Relaxed structures from a DFT study of these cases:
- a layer of atomic N on the Al/Ni-terminated NiAl(110) surface; 10.0 N atoms/nm²
- subsurface interstitial N under the Al/Ni-terminated NiAl(110) surface
- inward diffusion of N at the Al/Ni-terminated NiAl(110) surface
- outward diffusion of N at the Al/Ni-terminated NiAl(110) surface
- the transition state for diffusion of N into the Al/Ni-terminated NiAl(110) surface

They can include metastable forms, forms that only their symmetry keeps from distorting, and reference structures, such as a clean host or a free molecule. Many lattices were held, and may come from another functional. Learned potentials proposed many of the starting structures, and made any amorphous part.

A slab (36 Al, 7 N and 36 Ni atoms), relaxed in rev-vdW-DF2 with the first 24 atoms held:
79
Lattice="8.6358 0 0 -2.8786 8.1419 0 0 0 23.7" pbc="T T F"
Ni 0 0 5.5
Al 6.237 0.678 5.5
Ni 3.838 1.357 5.5
Al 1.439 2.035 5.5
Ni -0.96 2.714 5.5
Al 5.277 3.392 5.5
Ni 2.879 4.071 5.5
Al 0.48 4.75 5.5
Ni -1.919 5.428 5.5
Al 4.318 6.106 5.5
Ni 1.919 6.785 5.5
Al -0.48 7.463 5.5
Al 4.318 0 7.535
Ni 1.919 0.678 7.535
Al -0.48 1.357 7.535
Ni 5.757 2.035 7.535
Al 3.358 2.714 7.535
Ni 0.959 3.392 7.535
Al -1.439 4.071 7.535
Ni 4.798 4.75 7.535
Al 2.399 5.428 7.535
Ni 0 6.106 7.535
Al -2.399 6.785 7.535
Ni 3.838 7.463 7.535
Ni 0.015 0.002 9.535
Al 6.24 0.684 9.537
Ni -0.944 2.725 9.543
Al 5.277 3.389 9.534
Al 4.324 6.109 9.54
Ni 3.844 1.361 9.624
Al 1.452 2.053 9.574
Ni 2.893 4.078 9.584
Al 0.49 4.762 9.584
Ni 6.716 5.423 9.551
Ni 1.92 6.778 9.596
Al -0.466 7.445 9.596
Ni 5.788 2.05 11.521
Ni 4.844 4.757 11.534
Ni 3.906 7.499 11.517
Ni 1.872 0.696 11.568
Al -0.476 1.361 11.561
Al 3.367 2.719 11.645
Ni 0.951 3.423 11.635
Al -1.429 4.067 11.569
Al 2.432 5.418 11.6
Al -2.349 6.803 11.583
Al 1.416 8.126 11.603
Ni 0.005 6.03 11.726
Al 6.089 0.596 13.544
Ni 7.517 2.652 13.514
Ni -1.915 5.417 13.548
Al 4.38 6.145 13.542
N 1.366 8.123 13.531
Ni 0.076 0.023 13.649
Al 1.374 2.099 13.598
Al 5.249 3.47 13.65
Ni 2.906 4.073 13.643
Ni 2.036 6.351 13.755
Al -0.342 7.369 13.877
Ni 3.701 1.734 13.978
Al 0.436 4.584 13.968
Ni 5.874 1.827 15.549
Ni 3.903 7.593 15.528
Ni 1.71 0.898 15.575
Al -0.5 1.427 15.636
Ni 4.951 5.222 15.615
Al 7.002 4.035 15.68
Al -2.224 6.907 15.733
N 0.146 4.314 15.885
N -0.344 7.16 15.869
Al 3.54 3.216 16.141
N 5.37 3.449 16.349
Ni 1.144 5.847 16.253
Ni 1.232 2.975 16.628
Al 3.749 0.237 16.719
N 2.37 7.392 16.862
N 2.73 1.736 16.956
N 2.384 4.52 16.956
Al 3.44 5.97 17.253

A slab (36 Al, 7 N and 36 Ni atoms), relaxed in rev-vdW-DF2 with the first 24 atoms held:
79
Lattice="8.6358 0 0 -2.8786 8.1419 0 0 0 23.7" pbc="T T F"
Ni 0 0 5.5
Al 6.237 0.678 5.5
Ni 3.838 1.357 5.5
Al 1.439 2.035 5.5
Ni -0.96 2.714 5.5
Al 5.277 3.392 5.5
Ni 2.879 4.071 5.5
Al 0.48 4.75 5.5
Ni -1.919 5.428 5.5
Al 4.318 6.106 5.5
Ni 1.919 6.785 5.5
Al -0.48 7.463 5.5
Al 4.318 0 7.535
Ni 1.919 0.678 7.535
Al -0.48 1.357 7.535
Ni 5.757 2.035 7.535
Al 3.358 2.714 7.535
Ni 0.959 3.392 7.535
Al -1.439 4.071 7.535
Ni 4.798 4.75 7.535
Al 2.399 5.428 7.535
Ni 0 6.106 7.535
Al -2.399 6.785 7.535
Ni 3.838 7.463 7.535
Al 5.283 3.392 9.527
Ni -1.925 5.456 9.524
Al 4.309 6.104 9.524
Ni 5.742 8.117 9.537
Al 6.226 0.682 9.575
Ni 3.845 1.374 9.617
Al 1.464 2.009 9.574
Ni -0.934 2.712 9.558
Ni 2.895 4.077 9.617
Al 0.487 4.779 9.562
Ni 1.915 6.764 9.602
Al -0.459 7.472 9.603
Ni 0.794 3.35 11.471
Al -1.454 4.12 11.533
Ni 4.857 4.787 11.485
Al 8.165 1.304 11.557
Ni 5.698 2.13 11.584
Al -2.34 6.815 11.576
Ni 3.873 7.376 11.552
Al 1.487 8.14 11.639
Ni 2.009 0.669 11.704
Al 3.33 2.773 11.714
Al 2.419 5.357 11.727
Ni 0.047 6.13 11.72
N 2.099 3.817 13
Ni 7.605 2.729 13.449
Al 6.317 0.687 13.48
Ni -1.894 5.41 13.53
Ni 0.167 0.034 13.645
Al 1.507 2.105 13.632
Al 4.439 6.158 13.594
Ni 2.082 6.841 13.634
Ni 3.978 1.316 13.7
Al 5.218 3.472 13.684
Al 0.516 4.741 13.754
Al -0.294 7.421 13.775
Ni 3.039 4.435 14.618
Ni 5.934 1.913 15.464
Ni 3.967 7.643 15.47
Ni 1.839 0.87 15.566
Al -0.392 1.446 15.574
N 0.379 4.375 15.641
Al -1.417 4.032 15.663
Ni 5.155 5.181 15.676
Al -2.072 6.9 15.707
N -0.173 7.145 15.748
Ni 1.359 5.909 16.093
Al 4.073 0.344 16.247
Ni 1.538 3.047 16.274
N 2.811 4.572 16.576
Al 4.02 3.132 16.679
N 5.788 3.486 16.687
N 2.511 7.383 16.839
N 2.907 1.711 16.884
Al 3.689 6.087 17.277

A slab (36 Al, 7 N and 36 Ni atoms), relaxed in rev-vdW-DF2 with the first 24 atoms held:
79
Lattice="8.6358 0 0 -2.8786 8.1419 0 0 0 23.7" pbc="T T F"
Ni 0 0 5.5
Al 6.237 0.678 5.5
Ni 3.838 1.357 5.5
Al 1.439 2.035 5.5
Ni -0.96 2.714 5.5
Al 5.277 3.392 5.5
Ni 2.879 4.071 5.5
Al 0.48 4.75 5.5
Ni -1.919 5.428 5.5
Al 4.318 6.106 5.5
Ni 1.919 6.785 5.5
Al -0.48 7.463 5.5
Al 4.318 0 7.535
Ni 1.919 0.678 7.535
Al -0.48 1.357 7.535
Ni 5.757 2.035 7.535
Al 3.358 2.714 7.535
Ni 0.959 3.392 7.535
Al -1.439 4.071 7.535
Ni 4.798 4.75 7.535
Al 2.399 5.428 7.535
Ni 0 6.106 7.535
Al -2.399 6.785 7.535
Ni 3.838 7.463 7.535
Ni 8.62 0.008 9.565
Al 6.23 0.684 9.56
Ni 3.846 1.366 9.565
Al 1.442 2.019 9.59
Ni -0.95 2.699 9.572
Al 5.285 3.398 9.557
Ni 2.883 4.051 9.551
Al 0.476 4.745 9.557
Ni 6.709 5.437 9.586
Al 4.315 6.101 9.555
Ni 1.899 6.792 9.553
Al -0.493 7.473 9.585
Ni 3.796 7.45 11.542
Al 4.287 0.024 11.619
Al 8.157 1.334 11.624
Ni 5.762 2.064 11.595
Al 3.368 2.712 11.597
Ni 0.95 3.372 11.587
Al -1.427 4.054 11.596
Ni 4.828 4.755 11.604
Al 2.398 5.393 11.551
Ni -0.031 6.063 11.561
Al -2.417 6.842 11.624
Ni 1.927 0.677 11.681
Al 6.197 0.62 13.541
Ni 2.928 4.073 13.548
N 0.074 5.96 13.471
Ni 1.962 6.684 13.505
Al 1.461 2.094 13.621
Ni 7.606 2.714 13.579
Ni -1.879 5.453 13.589
Al 4.322 6.171 13.603
Ni 3.856 1.463 13.659
Al 5.255 3.476 13.734
Ni 0.083 0.045 13.774
Al -0.34 7.642 14.051
Al 0.689 4.486 14.383
Ni 5.801 1.803 15.495
Ni 3.821 7.636 15.604
Ni 1.676 1.024 15.736
Al 8.098 1.481 15.721
Al 6.996 4.04 15.737
Ni 4.976 5.351 15.694
Al -2.167 6.997 15.896
Al 3.392 3.36 16
N -0.304 7.312 16.027
N 5.249 3.497 16.077
N 0.075 4.403 16.198
Ni 1.103 5.957 16.533
Al 3.888 0.432 16.659
Ni 1.23 3.059 16.898
N 2.765 1.888 16.991
N 2.376 7.436 17.045
N 2.375 4.615 17.073
Al 3.476 6.029 17.379

A slab (36 Al, 7 N and 36 Ni atoms), relaxed in rev-vdW-DF2 with the first 24 atoms held:
79
Lattice="8.6358 0 0 -2.8786 8.1419 0 0 0 23.7" pbc="T T F"
Ni 0 0 5.5
Al 6.237 0.678 5.5
Ni 3.838 1.357 5.5
Al 1.439 2.035 5.5
Ni -0.96 2.714 5.5
Al 5.277 3.392 5.5
Ni 2.879 4.071 5.5
Al 0.48 4.75 5.5
Ni -1.919 5.428 5.5
Al 4.318 6.106 5.5
Ni 1.919 6.785 5.5
Al -0.48 7.463 5.5
Al 4.318 0 7.535
Ni 1.919 0.678 7.535
Al -0.48 1.357 7.535
Ni 5.757 2.035 7.535
Al 3.358 2.714 7.535
Ni 0.959 3.392 7.535
Al -1.439 4.071 7.535
Ni 4.798 4.75 7.535
Al 2.399 5.428 7.535
Ni 0 6.106 7.535
Al -2.399 6.785 7.535
Ni 3.838 7.463 7.535
Al 5.278 3.39 9.548
Ni 2.874 4.08 9.534
Al 4.317 6.114 9.55
Al 6.242 0.679 9.553
Ni 3.855 1.334 9.587
Al 1.45 2.027 9.587
Ni -0.942 2.715 9.563
Al 0.472 4.764 9.586
Ni -1.919 5.441 9.561
Ni 1.91 6.795 9.556
Al -0.476 7.455 9.608
Ni -2.869 8.137 9.567
Al 3.338 2.74 11.527
Al 2.402 5.413 11.531
Al -0.472 1.335 11.583
Ni 5.766 2.018 11.561
Ni 0.901 3.408 11.628
Al 7.179 4.084 11.575
Ni 4.816 4.77 11.553
Al -2.388 6.785 11.608
Ni 3.837 7.489 11.577
Ni 1.917 0.626 11.673
Ni -0.009 6.101 11.742
Al 1.424 8.134 11.671
Ni 7.57 2.678 13.508
Ni 2.912 4.098 13.5
Al 6.152 0.657 13.598
Ni 3.698 1.752 13.612
Al 1.384 2.095 13.628
Ni 6.719 5.402 13.614
Al 4.392 6.107 13.627
Ni 2.065 6.463 13.602
Al 5.285 3.473 13.667
Ni -2.776 8.129 13.664
Al 0.505 4.655 13.809
Al -0.331 7.398 13.845
N 4.349 0.059 14.081
Ni 4.049 7.617 15.521
Al -0.385 1.442 15.59
Ni 6.073 2.032 15.615
Ni 1.766 0.857 15.684
Al -1.349 4.13 15.749
N 0.483 4.301 15.725
Ni 5.01 5.027 15.71
Al -2.214 6.868 15.792
N -0.325 7.09 15.81
Ni 1.952 3.176 15.918
Al 4.08 0.153 16.03
Ni 1.495 5.782 16.165
N 3.244 1.742 16.523
N 5.912 3.522 16.822
N 2.535 7.375 16.812
N 3.163 4.613 16.889
Al 4.18 3.128 17.177
Al 3.78 6.241 17.452

A slab (36 Al, 7 N and 36 Ni atoms), relaxed in rev-vdW-DF2 with the first 24 atoms held:
79
Lattice="8.6358 0 0 -2.8786 8.1419 0 0 0 23.7" pbc="T T F"
Ni 0 0 5.5
Al 6.237 0.678 5.5
Ni 3.838 1.357 5.5
Al 1.439 2.035 5.5
Ni -0.96 2.714 5.5
Al 5.277 3.392 5.5
Ni 2.879 4.071 5.5
Al 0.48 4.75 5.5
Ni -1.919 5.428 5.5
Al 4.318 6.106 5.5
Ni 1.919 6.785 5.5
Al -0.48 7.463 5.5
Al 4.318 0 7.535
Ni 1.919 0.678 7.535
Al -0.48 1.357 7.535
Ni 5.757 2.035 7.535
Al 3.358 2.714 7.535
Ni 0.959 3.392 7.535
Al -1.439 4.071 7.535
Ni 4.798 4.75 7.535
Al 2.399 5.428 7.535
Ni 0 6.106 7.535
Al -2.399 6.785 7.535
Ni 3.838 7.463 7.535
Ni 3.865 1.335 9.545
Ni 2.875 4.093 9.539
Ni 1.91 6.794 9.529
Ni 0.026 0.005 9.596
Al 6.253 0.67 9.569
Al 1.445 2.035 9.575
Ni -0.95 2.719 9.567
Al 5.277 3.393 9.557
Al 0.468 4.763 9.572
Ni 6.705 5.429 9.587
Al 4.323 6.128 9.578
Al -0.479 7.447 9.591
Al 3.344 2.723 11.512
Al 2.398 5.443 11.532
Ni 1.907 0.645 11.624
Al 8.15 1.346 11.607
Ni 5.76 2.017 11.575
Ni 0.928 3.438 11.605
Al 7.173 4.058 11.602
Ni 4.794 4.76 11.605
Al 6.234 6.788 11.64
Al 1.434 8.104 11.589
Ni -0.019 6.058 11.707
Ni 3.839 7.495 11.668
Ni 3.613 1.339 13.423
Ni 2.874 4.107 13.433
Ni 7.581 2.66 13.539
Ni 2.002 6.675 13.519
Al 1.378 2.127 13.577
Ni 6.695 5.399 13.618
Ni 0.103 0.019 13.702
Al 5.249 3.445 13.653
Al 4.333 6.137 13.697
Al 6.027 0.733 13.76
Al 0.49 4.688 13.788
Al -0.334 7.354 13.789
N 4.708 2.02 14.796
Ni 1.998 0.902 15.466
Ni 4.121 7.646 15.612
Al -1.353 4.056 15.739
N 0.46 4.366 15.697
Al -2.064 6.922 15.743
Al -0.176 1.435 15.753
Ni 5.13 5.175 15.77
Ni 6.291 1.845 15.91
N -0.159 7.128 15.855
Ni 1.465 5.891 16.031
Al 4.042 3.003 16.373
Ni 1.599 3.058 16.369
N 2.932 4.553 16.624
N 5.8 3.555 16.721
Al 3.83 0.158 16.844
N 2.539 7.44 16.875
N 2.895 1.703 17.035
Al 3.643 6.071 17.35

A slab (36 Al, 7 N and 36 Ni atoms), relaxed in rev-vdW-DF2 with the first 24 atoms held:
79
Lattice="8.6358 0 0 -2.8786 8.1419 0 0 0 23.7" pbc="T T F"
Ni 0 0 5.5
Al 6.237 0.678 5.5
Ni 3.838 1.357 5.5
Al 1.439 2.035 5.5
Ni -0.96 2.714 5.5
Al 5.277 3.392 5.5
Ni 2.879 4.071 5.5
Al 0.48 4.75 5.5
Ni -1.919 5.428 5.5
Al 4.318 6.106 5.5
Ni 1.919 6.785 5.5
Al -0.48 7.463 5.5
Al 4.318 0 7.535
Ni 1.919 0.678 7.535
Al -0.48 1.357 7.535
Ni 5.757 2.035 7.535
Al 3.358 2.714 7.535
Ni 0.959 3.392 7.535
Al -1.439 4.071 7.535
Ni 4.798 4.75 7.535
Al 2.399 5.428 7.535
Ni 0 6.106 7.535
Al -2.399 6.785 7.535
Ni 3.838 7.463 7.535
Ni 1.935 6.788 9.528
Al 6.252 0.679 9.565
Ni 3.853 1.341 9.556
Al 1.441 2.032 9.577
Ni -0.953 2.724 9.553
Al 5.267 3.399 9.555
Ni 2.859 4.082 9.56
Al 0.474 4.769 9.568
Ni -1.92 5.441 9.553
Al 4.328 6.102 9.586
Al -0.471 7.448 9.594
Ni -2.856 8.132 9.601
Al 3.336 2.726 11.544
Al 7.159 4.099 11.549
Ni 1.899 0.636 11.635
Al -0.474 1.36 11.593
Ni 5.764 2.058 11.568
Ni 0.921 3.456 11.607
Al 2.407 5.428 11.565
Al 6.235 6.759 11.644
Ni 3.853 7.475 11.625
Al 1.45 8.105 11.563
Ni 4.79 4.714 11.657
Ni -0.007 6.051 11.716
Ni 3.663 1.309 13.397
Ni 7.628 2.802 13.455
Ni 2.891 4.087 13.526
Ni 1.983 6.713 13.505
Al 6.239 0.705 13.647
Al 1.423 2.132 13.582
Ni 6.639 5.315 13.65
Ni 0.1 0.022 13.667
Al 4.314 6.104 13.683
Al -0.408 7.393 13.716
Al 0.516 4.729 13.831
Al 5.2 3.304 13.867
N 4.99 1.618 14.757
Al -0.384 1.581 15.519
Ni 4.23 7.629 15.547
Ni 1.752 0.96 15.607
N 0.373 4.57 15.743
Al -2.058 6.876 15.719
N -0.147 7.276 15.679
Al -1.424 4.039 15.812
Ni 5.02 5.127 15.806
Ni 1.737 3.321 16.013
Al 4.033 0.559 16.058
Ni 1.404 6.083 16.082
Ni 6.181 1.675 16.472
N 2.895 1.909 16.782
N 2.65 7.853 16.792
N 5.782 3.508 16.901
N 3.007 4.829 16.897
Al 3.98 3.3 17.164
Al 3.626 6.446 17.456

A slab (36 Al, 7 N and 36 Ni atoms), relaxed in rev-vdW-DF2 with the first 24 atoms held:
79
Lattice="8.6358 0 0 -2.8786 8.1419 0 0 0 23.7" pbc="T T F"
Ni 0 0 5.5
Al 6.237 0.678 5.5
Ni 3.838 1.357 5.5
Al 1.439 2.035 5.5
Ni -0.96 2.714 5.5
Al 5.277 3.392 5.5
Ni 2.879 4.071 5.5
Al 0.48 4.75 5.5
Ni -1.919 5.428 5.5
Al 4.318 6.106 5.5
Ni 1.919 6.785 5.5
Al -0.48 7.463 5.5
Al 4.318 0 7.535
Ni 1.919 0.678 7.535
Al -0.48 1.357 7.535
Ni 5.757 2.035 7.535
Al 3.358 2.714 7.535
Ni 0.959 3.392 7.535
Al -1.439 4.071 7.535
Ni 4.798 4.75 7.535
Al 2.399 5.428 7.535
Ni 0 6.106 7.535
Al -2.399 6.785 7.535
Ni 3.838 7.463 7.535
Al 6.234 0.683 9.529
Ni -0.948 2.717 9.539
Al 5.274 3.398 9.528
Ni -1.9 5.443 9.536
Al 4.323 6.1 9.527
Ni 3.835 1.359 9.614
Al 1.446 2.04 9.612
Ni 2.88 4.074 9.62
Al 0.491 4.757 9.596
Ni 1.922 6.782 9.551
Al -0.464 7.457 9.603
Ni -2.864 8.141 9.553
Ni 5.781 2.059 11.5
Al 7.17 4.08 11.539
Ni 4.819 4.764 11.51
Ni 3.879 7.468 11.483
Al -0.447 1.355 11.57
Al 3.346 2.718 11.644
Al 2.389 5.448 11.607
Al -2.381 6.79 11.592
Al 1.442 8.106 11.599
Ni 1.923 0.649 11.668
Ni 0.9 3.421 11.688
Ni -0.022 6.057 11.744
Al 6.258 0.637 13.472
Ni 7.53 2.703 13.484
Ni 6.59 5.32 13.541
Al 4.335 6.205 13.548
N 3.344 2.757 13.612
Ni 1.907 6.774 13.607
Ni 0.075 0.051 13.653
Al 1.507 2.144 13.726
Al 5.147 3.358 13.667
Ni 3.925 0.982 13.788
Ni 2.712 4.501 13.802
Al -0.479 7.313 13.819
Al 0.349 4.703 13.917
Ni 5.81 1.771 15.5
Ni 3.805 7.555 15.499
Ni 1.634 0.775 15.632
Al 8.089 1.397 15.615
Ni 4.86 5.109 15.603
Al 6.983 3.982 15.68
Al -2.302 6.805 15.698
N 0.142 4.294 15.823
N -0.396 7.049 15.803
Ni 1.148 5.805 16.233
Al 3.864 0.244 16.284
Ni 1.314 2.968 16.402
N 5.425 3.391 16.474
N 2.743 1.639 16.88
Al 3.697 3.173 16.907
N 2.338 7.338 16.866
N 2.426 4.475 17.138
Al 3.437 5.984 17.304

A slab (36 Al, 7 N and 36 Ni atoms), relaxed in rev-vdW-DF2 with the first 24 atoms held:
79
Lattice="8.6358 0 0 -2.8786 8.1419 0 0 0 23.7" pbc="T T F"
Ni 0 0 5.5
Al 6.237 0.678 5.5
Ni 3.838 1.357 5.5
Al 1.439 2.035 5.5
Ni -0.96 2.714 5.5
Al 5.277 3.392 5.5
Ni 2.879 4.071 5.5
Al 0.48 4.75 5.5
Ni -1.919 5.428 5.5
Al 4.318 6.106 5.5
Ni 1.919 6.785 5.5
Al -0.48 7.463 5.5
Al 4.318 0 7.535
Ni 1.919 0.678 7.535
Al -0.48 1.357 7.535
Ni 5.757 2.035 7.535
Al 3.358 2.714 7.535
Ni 0.959 3.392 7.535
Al -1.439 4.071 7.535
Ni 4.798 4.75 7.535
Al 2.399 5.428 7.535
Ni 0 6.106 7.535
Al -2.399 6.785 7.535
Ni 3.838 7.463 7.535
Al 6.24 0.693 9.548
Al 5.28 3.396 9.544
Al 4.333 6.097 9.542
Ni 1.915 6.804 9.523
Ni 0.019 0.004 9.569
Ni 3.842 1.353 9.567
Al 1.443 2.038 9.609
Ni -0.95 2.716 9.566
Ni 2.89 4.067 9.559
Al 0.485 4.751 9.595
Ni -1.906 5.431 9.568
Al -0.476 7.458 9.613
Al 2.384 5.475 11.501
Ni 3.887 7.472 11.498
Al -0.455 1.354 11.591
Ni 5.731 2.076 11.57
Al 3.336 2.707 11.607
Al 7.182 4.065 11.573
Ni 4.796 4.711 11.585
Al -2.384 6.788 11.614
Al 1.434 8.121 11.577
Ni 1.934 0.682 11.704
Ni 0.943 3.403 11.714
Ni -0.029 6.048 11.737
Al 6.248 0.597 13.5
Ni 7.519 2.678 13.521
Ni 2.724 4.421 13.534
Ni 1.908 6.741 13.525
Ni 6.606 5.322 13.561
Al 4.325 6.185 13.578
Ni 0.073 0.04 13.686
Ni 3.92 1.056 13.697
Al 1.516 2.103 13.723
Al 5.09 3.348 13.733
Al -0.442 7.332 13.821
Al 0.366 4.677 13.94
N 3.263 2.777 14.293
Ni 5.797 1.686 15.508
Ni 3.768 7.501 15.554
Ni 1.623 0.774 15.694
Al 8.066 1.344 15.671
Al 6.984 3.942 15.656
Ni 4.913 5.183 15.659
Al -2.231 6.806 15.703
N 0.145 4.21 15.85
N -0.34 7.083 15.806
Al 3.488 3.069 16.194
N 5.31 3.38 16.206
Ni 1.153 5.754 16.222
Al 3.838 0.204 16.538
Ni 1.188 2.869 16.683
N 2.328 7.233 16.94
N 2.689 1.593 17.014
N 2.365 4.402 16.952
Al 3.414 5.841 17.336
